Computed values

Within r²SCAN, a Zn atom (with a share of the trapped electrons; neighbours O at 1.98, 1.99 and 2.04 Å; nearest metal Ga at 2.42 Å; 2.37 Å from the defect) at interstitial H (charge -1; as a hydroxyl; nearest metals Zn at 2.4 Å, Zn at 2.4 Å, Zn at 2.5 Å, In at 2.8 Å and In at 2.9 Å) in In-Ga-Zn oxide (amorphous, 3:1:2 metal atomic ratio) (remark: a learned potential made the glass; metals trap two of the electrons, and in HSE06 such forms are almost never as stable as charge +1) is found to have a gain of s electrons in the atom's sphere (relative to the same atom without the defect) of 0.06.
Within r²SCAN, an O atom (bonded to 3 In; 3.24 Å from the defect) at an O vacancy (charge +2; the missing O was bonded to 4 In; nearest metals In at 2.2 Å, In at 2.5 Å, In at 2.9 Å, In at 3.0 Å and In at 3.6 Å) in non-crystalline In<sub>2</sub>O<sub>3</sub> (remark: not checked against measurements; a learned potential made the glass; without the cell's charged background, about 0.2 eV higher per unit of positive charge; with the core hole its sign may differ) is found to have an initial-state O 1s binding-energy shift (relative to its element's mean in the defect-free film) of -0.34 eV and an initial-state O 1s binding-energy shift (relative to the same atom without the defect) of -0.06 eV.
Within optB88-vdW//rev-vdW-DF2, the reaction Mo(CH2CHCH2)Cp(CO)2* → Mo(CH2CHCH2)Cp(CO)* + CO* on Mo(110) precovered with 11.4 H per nm² (surface cell area 1.75 nm²) (remark: the same calculation in rev-vdW-DF2 missed its lab check on clean surfaces' barriers; no saddle, as the path falls straight to the products) is found to have an energy of the proposed path's top relative to the gas-phase reactant of -2.86 eV.
Within rev-vdW-DF2//r2SCAN+rVV10, the reaction Hf(NMe2)4 → C8H23HfN4* + H* (by C-H scission; Hf(NMe2)4 = tetrakis(dimethylamido)hafnium) at a full inhibitor layer of C6H6 (bound by C6H6 → C6H5* + ½ H2; 2.7 per nm²), less one molecule per cell, on W (110), bare (1.48 nm² supercell) (remark: not checked against measurements) is found to have a transition-state energy (relative to the separated reactants) of -0.39 eV, an activation barrier (from the adsorbed state) of 0.51 eV, a shift of the transition-state energy by the inhibitor (inhibited less uninhibited surface, each at its best site) of 2.65 eV and a reaction energy (from the separated reactants to the adsorbed products) of -1.60 eV.
Within LDA, Si-doped, O-deficient polar orthorhombic Pca2_1 HfO<sub>2</sub> with Si on 3.12% of cation sites and uncompensated vacancies on 1.56% of O sites (fully relaxed (zero stress), one Hf<sub>31</sub>SiO<sub>63</sub> SQS realization, single ferroelectric domain, Voigt axes 1 ∥ long lattice vector and 3 ∥ P counted from fluorite) (remark: not checked against measurements) is found to have an elastic constant C11 of 408 GPa, an elastic constant C22 of 410 GPa, an elastic constant C33 of 389 GPa, an elastic constant C23 of 143 GPa, an elastic constant C13 of 131 GPa and an elastic constant C12 of 168 GPa.
Within r²SCAN, nitrogen substituting for oxygen in amorphous InGaZnO<sub>4</sub> with a low density of 5.53 g/cm³ (fourfold O site in the pristine host, with Ga at 1.83 Å, Zn at 1.98 and 2.49 Å, and In at 2.16 Å) (remark: a learned potential made the glass; not checked against measurements, and a related check on crystals missed; one site in one model) is found to have a transition level above valence band (+1/-1) of 0.47 eV.
the gas-phase dissociation RuF2(CO)2⁺ → RuF2(CO)⁺ + CO was studied in ωB97M-V//ωB97X-D3(BJ) (remark: not checked against measurements), where its dissociation energy at 0 K equals 1.48 eV.
Within rev-vdW-DF2//r2SCAN+rVV10, the reaction Al(Me2amd)* + 2 F* → AlF2(Me2amd)(g) (Me2amd = N,N'-dimethylacetamidinate) at the added Al atom (originally bonded to 5 F) on α-AlF<sub>3</sub>(01-12) with a single AlF<sub>3</sub> ad-unit (1.92 nm² surface cell) (remark: not checked against measurements; a state may be metastable) is found to have a desorption energy of the etch product of 2.52 eV.
Within r2SCAN-D4//ωB97X-D3(BJ), the gas-phase dissociative ionization e⁻ + BF3(OMe2) → BF2(OMe2)⁺ + F + 2 e⁻ (remark: not checked against measurements) is found to have a thermochemical threshold energy at 0 K of 12.35 eV.
the Mo(110)/wz-GaN(0001)/Mo(110) heterostructure under short-circuit conditions (8 cation planes thick, bcc Mo strained to fit the film, abrupt single-domain model, planes counted from the interface that the polarization points away from) was studied in r2SCAN+rVV10 (remark: not checked against measurements), where its density of states at the Fermi level in cation plane 7 equals 0.012 per eV per cation and its density of states at the Fermi level in cation plane 8 equals 0.048 per eV per cation.
Within r2SCAN ΔSCF on r2SCAN+rVV10 geometries, a surface N atom (bonded to 2 H, and to N of the adsorbate; accepting an H bond from N; 0.7 Å above the adsorbate-free surface's top heavy atom) beside reacted NH (turned into H3N2 (with NH2 from the slab, on Si)) on β-Si<sub>3</sub>N<sub>4</sub> (0001) with surface densities of 6.0 nm⁻² for NH<sub>2</sub> and 6.0 nm⁻² for NH (0.67 nm⁻² coverage) (remark: its lab check passed, but had no case like this; other products may be lower) is found to have a core-level N 1s binding energy (from the vacuum level of the adsorbate-free surface, calibrated to one measured line) of 404.01 eV, a core-level N 1s binding-energy shift (relative to the substrate's own line) of 3.59 eV, an initial-state part of the N 1s shift (relative to the substrate's own line) of 2.35 eV and a final-state (screening) part of the N 1s shift (relative to the substrate's own line) of 1.24 eV.
Within r²SCAN, wurtzite-type Al<sub>0.83</sub>Sc<sub>0.17</sub>N with lutetium substituted on 2.08% of the cation sites (fully relaxed Al<sub>39</sub>Sc<sub>8</sub>LuN<sub>48</sub> supercell, one special quasi-random structure) is found to have a longitudinal sound speed along c at open circuit of 9.51 km/s.
Within LAK + Boltzmann transport with a constant relaxation time, rhombohedral BaCu<sub>4</sub>As<sub>2</sub> in R-3m, #166 (at the r2SCAN equilibrium geometry) (remark: the same calculation in r2SCAN missed its lab check on Hall coefficients for a constant mean free path) is found to have an ordinary weak-field Hall coefficient at 295 K (negative if electron-like) (field along a) of -12.0 ×10⁻¹⁰ m³/C, an ordinary weak-field Hall coefficient at 295 K (negative if electron-like) (field along c) of 5.04 ×10⁻¹⁰ m³/C and an ordinary weak-field Hall coefficient at 295 K (negative if electron-like) (averaged over directions) of -6.35 ×10⁻¹⁰ m³/C.
InGaZnO<sub>4</sub> (space group R3m) doped with 3.1×10²¹ cm⁻³ W on 25% of the Zn sites (crystalline, Ga and Zn in distinct layers, ordered neutral dopants, lattice constants fixed at pristine r2SCAN values, dopant site symmetry m, SOC neglected) was studied in HSE06 on r2SCAN geometries (remark: this method missed its lab check; another form is close in energy, and other methods may prefer it), where its rise of the absorption edge (undoped host with as many electrons in rigid bands) equals 2.012 eV, its optical effective mass (undoped host with as many electrons in rigid bands) equals 0.637 m_e and its unscreened plasma energy (undoped host with as many electrons in rigid bands) equals 2.58 eV.
Within harmonic transition-state theory on rev-vdW-DF2, the reaction SiH4* → SiH3* + H* on Si-terminated C54-TiSi2(111) precovered with 8.8 Br per nm² (1.36 nm² cell) (remark: this method missed its lab check on clean surfaces' barriers; the surface itself rearranges; an adsorbed state may be short-lived; the layer has a lower arrangement that the search missed; the barrier may be too high, as the path starts above the reactants' lowest state; counts from the reactant's rearranged layer; the top may be too high, as its layer is in a higher form than the reactant's; the search may have missed a lower arrangement of the layer; may include a further rebuilding of the surface; the layer is metastable) is found to have a log10 of the backward rate constant in s⁻¹ (300 °C, per site at unit coverages) of 4.2.
The removal of one surface atom as InBr(g) on surface formed by adsorbing HBr on bare InP(110) at an areal density of 4.1 nm⁻² (1.47 nm² surface cell) was studied in HSE06//r2SCAN+rVV10 (remark: not checked against measurements; an upper bound), where its removal energy (at the easiest site found, with any ligands taken from the surface) equals 3.00 eV.
An O atom (bonded to 2 In and 2 Zn; 2.84 Å from the defect) at interstitial H (charge +1; as a hydroxyl; nearest metals Zn at 2.5 Å, Zn at 2.6 Å, In at 2.6 Å, In at 2.6 Å and Zn at 2.8 Å) in amorphous oxide of In and Zn in the atomic ratio 1:2 was studied in HSE06 on r2SCAN geometries (remark: such values missed their lab check; a learned potential made the glass), where its quadrupole coupling C_Q of ¹⁷O equals 2.78 MHz.
a 4-atom Ti cluster on bare TiC(100) (lowest form found, unreacted with the surface) was studied in RPBE (remark: the same calculation in r2SCAN+rVV10 missed its lab check; rests on an intact structure that is metastable against reacting with the surface), where its binding energy per atom against isolated adatoms (positive if bound) equals 0.49 eV, its energy per atom relative to the bulk metal equals 0.76 eV, its binding energy per atom against free atoms (positive if bound) equals 4.05 eV and its energy to split into adsorbed clusters of 2 and 2 atoms equals 0.92 eV.
Si–Si bond rupture in aqueous medium with OH⁻ as the etching species (silicon represented by the cluster SiF<sub>3</sub>–Si(SiH<sub>3</sub>)<sub>3</sub>) (3 additional explicit H₂O, etchant at 1 mol L⁻¹, associative reaction path) was studied in r2SCAN-D4/SMD//B3LYP-D4 (remark: this method missed its lab check; no saddle was found, so a constrained structure stands in for it; in ωB97M-V/SMD it lies below a neighboring minimum, so is no barrier from that side), where its Gibbs energy of the first transition state relative to the separated reactants (Si-O forms and H transfer, 25 °C) equals 33.1 kJ/mol.
the splitting of adsorbed TaI<sub>2</sub> into adsorbed TaI and one iodine adatom on the nitrogen-terminated (10-11) plane of epsilon-phase TaN was studied in harmonic transition-state theory on rev-vdW-DF2 (remark: this method missed its lab check on barriers), where its log10 of the forward rate constant in s⁻¹ (200 °C) equals 11.3, its log10 of the forward rate constant in s⁻¹ (300 °C) equals 11.5, its log10 of the forward rate constant in s⁻¹ (400 °C) equals 11.7 and its log10 of the backward rate constant in s⁻¹ (300 °C, per site at unit coverages) equals 10.2.
An O atom (bonded to 3 In and 1 Ga at 1.91 to 2.36 Å) in amorphous In-Ga-Zn oxide (In:Ga:Zn = 2:1:1) (defect-free, quenched sample 3) was studied in r²SCAN (remark: such values missed their lab check; a learned potential made the glass), where its quadrupole coupling C_Q of ¹⁷O equals 3.22 MHz and its field-gradient asymmetry η equals 0.68.
Within rev-vdW-DF2//r2SCAN+rVV10, the reaction SiMe2(nBu)(NMe2) → C8H20NSi* + H* (by C-H scission, with the H going to the surface's N; SiMe2(nBu)(NMe2) = butyl(dimethylamino)dimethylsilane) on bare TiN(100) (1.16 nm² cell) (remark: r2SCAN+rVV10 missed its lab check on barriers; crowded by its periodic images) is found to have an activation barrier (from the adsorbed state) of 1.16 eV and a transition-state energy (relative to the separated reactants) of -0.08 eV.
Within ωB97X-D3(BJ), gaseous RhBr (name: rhodium monobromide) is found to have a zero-point energy of 0.016 eV and a harmonic wavenumber of 262 cm-1.
Within PBE0-D3(BJ)//ωB97X-D3(BJ), the gas-phase dissociative ionization e⁻ + ReO3(OMe) → ReO2(OMe) + O⁺ + 2 e⁻ (remark: not checked against measurements) is found to have a thermochemical threshold energy at 0 K of 19.70 eV.